DFT results

Compound  System  Theory  Remark  Trap energy ET − EV for the +3/+2 transition, with EV of 4H-SiC [eV]  +3/+2 charge-transition level with respect to the 4H-SiC CBM, positive below it [eV]  (+3/+2) charge transition level above the VBM of amorphous SiO2 [eV]  Trap level (+3/+2) below EC of a-SiO2 [eV]  Trap energy ET − EV for the +2/+1 transition, with EV of 4H-SiC [eV]  +2/+1 charge-transition level with respect to the 4H-SiC CBM, positive below it [eV]
polar-face SiO2/4H-SiC structure with one Si atom near the interface replaced by N  0.6 Å into the 4H-SiC from interface 2, the C face, (000-1), of 4H-SiC against SiO2, at a site bonded to 4 C  HSE06 hybrid DFT  one site in one model; one charge is only metastable; includes a wider rearrangement of the stack; its depth differs with its charge; this method missed its lab check  -1.39  4.53  0.96  6.51  -0.74  3.87